DFT results

| Compound | Method | Rms displacement at 298 K (Pd, a) [Å] | Rms displacement at 298 K (Pd, b) [Å] | Rms displacement at 298 K (Pd, c) [Å] | Rms displacement at 298 K (Sn, a) [Å] | Rms displacement at 298 K (Sn, b) [Å] | Rms displacement at 298 K (Sn, c) [Å] |
|---|---|---|---|---|---|---|---|
| orthorhombic PdSn | r2SCAN | 0.086 | 0.090 | 0.090 | 0.084 | 0.082 | 0.088 |